Simulation summary

GGA-PBEsol predicts that an ultrathin sheet of Se1 Te3 Zr2 has an electron work function of 4.95 eV.